Simulation summary

formula; space group; system; functional; ⟨dNN⟩ [angstrom]; height difference between the highest and lowest nuclei in the film [angstrom]; smallest interatomic separation [angstrom]
trigonal Mg6IrPd2; P-3m1; (0001) surface plane, 8.5 Å film; r²SCAN; 2.670; 7.284; 2.523
trigonal Sr2CdO3; P-3m1; (10-10) surface plane, 12.3 Å film; HSE06; 2.293; 11.32; 2.144
Co3Al4; R-3m; (10-11) surface, 3.4 Å film; r²SCAN; 2.345; 2.441; 2.306
tetragonal HfNbSn; I4/mmm; (100) surface plane, 4.0 Å film; r²SCAN; 2.830; 2.864; 2.716
tetragonal Co3Ag2Cu2; I4mm; (100) surface plane, 4.0 Å film; PBEsol; 2.399; 3.744; 2.063
Pt3Pd7; C2/m; (100) surface, 6.9 Å film; r²SCAN; 2.647; 5.405; 2.575
tetragonal Pt3In; I4/mmm; (100) surface plane, 4.1 Å film; r²SCAN; 2.738; 2.418; 2.717
tetragonal Nb4N5; I4/m; (110) surface plane, 19.3 Å film; r²SCAN; 2.078; 18.88; 1.982